Formula; Space group; System; Functional; Remark; Result
YMn2Ga4; I4/mmm; (101) surface, 12.1 Å film; PET-OMat-S (machine-learned potential); -; surface formation energy 1.02 J m⁻²
Pt₂PdAl; No. 127; -; r²SCAN; -; electronic DOS in a window of about ±0.4 eV centered on the Fermi energy 0.563 states/eV per atom
NiCu5Al6; Cmmm; neutral Cu vacancy (site 2 of 3), 36-atom cell; optB86b-vdW; -; electronic DOS in a window of about ±0.4 eV centered on the Fermi energy 0.237 states/eV per atom
chalcopyrite CuBSe2; I-42d; Pd substituting for Cu, 6.25% Pd; PBEsol; -; "total magnetic moment per cell 0.953 Bohr magnetons; maximum site-projected spin moment 0.315 Bohr magnetons"
Rh₄NiZn (010) surface; No. 12; 15.7 Å slab; r²SCAN; -; "mean nearest-neighbor separation 2.570 Å; extent of the slab's atomic coordinates along the surface normal 14.31 Å; minimum nearest-neighbour distance 2.508 Å"
La₂SbO₂ (101) surface; No. 139; 3.8 Å slab; r²SCAN; doubtful: the cells may differ in a second way, such as a distortion that only some of them made, so their differences needn't come from the stated change; surface formation energy 0.79 J m⁻²
PtAu4Cu5; P4/mmm; (101) surface, 11.0 Å film; HSE06; doubtful; electronic DOS in a window of about ±0.2 eV centered on the Fermi energy 0.267 states/eV per atom
Zr₄CoPt (110) surface; No. 124; 9.1 Å slab; r²SCAN; -; "mean nearest-neighbor separation 2.645 Å; extent of the slab's atomic coordinates along the surface normal 8.322 Å; minimum nearest-neighbour distance 2.414 Å"
TaRhNiCu; No. 119; -; TM; -; electronic DOS in a window of about ±0.4 eV centered on the Fermi energy 0.457 states/eV per atom
YSc₂N₃; No. 59; Hf(Sc) center (site 1 of 2), on 1 of 8 sublattice sites; r2SCAN+rVV10; -; "computed width of the largest electronic gap close to EF 0.339 eV; computed ε(lowest unoccupied) − ε(highest occupied) 0.000 eV"
VMo4; R-3m; -; SevenNet-0 (machine-learned potential); -; average volume per atom 15.4 Å³ per atom
TiNiSi; P-62m; (10-10) surface, 20.9 Å film; HSE06; doubtful: it includes the strain energy of another functional's geometry; surface formation energy 2.78 J m⁻²
GaAl₅Sb₆; No. 146; -; r2SCAN0; -; "computed width of the largest electronic gap close to EF 2.273 eV; computed ε(lowest unoccupied) − ε(highest occupied) 2.273 eV"
TiRuNiAl; F-43m; neutral Al-on-Ti antisite, 32-atom cell; HSE06; -; electronic DOS in a window of about ±0.4 eV centered on the Fermi energy 0.517 states/eV per atom
BaIr2As2; I4/mmm; (100) surface, 6.1 Å film; r²SCAN; -; "mean nearest-neighbor separation 2.619 Å; extent of the slab's atomic coordinates along the surface normal 4.618 Å; minimum nearest-neighbour distance 2.364 Å"
PdIn; C2/m; neutral Pd-on-In antisite (next to 5 In and 6 Pd), 30-atom cell; r2SCAN+rVV10; -; electronic DOS in a window of about ±0.4 eV centered on the Fermi energy 0.378 states/eV per atom
Pd3Te4; I41/amd; Cu substituting for Pd (4-fold site), 1 in 12; AM05; doubtful: it includes the strain energy of another functional's geometry; substitution energy 0.64 eV
RbKAu₂ (010) surface; No. 38; 7.0 Å slab; PBEsol; -; electron affinity (EA) 2.34 eV
BiSb₃S₃Te₃; -; Sn(Bi) center in a sheet, on 1 of 4 sublattice sites; HSE06; -; "computed width of the largest electronic gap close to EF 0.426 eV; computed ε(lowest unoccupied) − ε(highest occupied) 0.189 eV; total magnetic moment per cell 1 Bohr magnetons; maximum site-projected spin moment 0.185 Bohr magnetons"
Sc3Cu2AgSe6; P-31m; -; HSE06; -; computed band gap 1.20 eV
Al4HfZr2C6; R3m; Cd substituting for Al (site 2 of 4), 1 in 16; mBEEF; -; electronic DOS in a window of about ±0.4 eV centered on the Fermi energy 0.161 states/eV per atom
Ge₅Si (001) surface; No. 4; H-terminated 11.8 Å slab; r²SCAN; doubtful: the cells may differ in a second way, such as a distortion that only some of them made, so their differences needn't come from the stated change; surface energy γ relative to the bulk crystal and gas-phase H₂ 0.327 J m⁻²
In₃Te; No. 62; -; LDA; -; electronic DOS in a window of about ±0.4 eV centered on the Fermi energy 0.371 states/eV per atom
CaPdO₃; No. 63; -; r²SCAN; -; formation energy from the elements -1.72 eV per atom